| Crystal | Symmetry | Case | Theory | Remark | Effective mass of electrons [m_e] |
|---|---|---|---|---|---|
| ScLu2AlO6 | R3 | - | DFT (PBE) | - | 0.72 |
| tetragonal Zr3SiO8 | P4/mmm, no. 123 | on the lattice of Zr3TiO8 | r2SCAN meta-GGA | - | 0.33 |
| MgSiO3 | C2/m | +2% biaxial strain in the (001) plane | DFT-LDA | - | 0.38 |
| monoclinic Sn2Ge2SSe3 | Pm, no. 6 | +1.8% shear strain between [010] and [001] | rev-vdW-DF2 | doubtful | 0.22 |